Calculated properties

## amorphous InGaZnO4 with a low mass density of 4.75 g cm⁻³, O atom (neighbours Ga at 1.76 Å (which has 4 O), Zn at 1.96 Å (3 O), Zn at 1.97 Å (3 O); 2.61 Å from the defect) at an O vacancy holding two H (charge 0; as two H on metals; the missing O was bonded to 1 In and 3 Zn; nearest metals Zn at 1.9 Å, In at 2.0 Å, Zn at 2.1 Å, Zn at 2.9 Å and Zn at 3.1 Å)
LAK on r2SCAN geometries results
remark: such values missed their lab check; a learned potential made the glass
¹⁷O C_Q: -3.23 MHz
electric field gradient asymmetry parameter: 0.53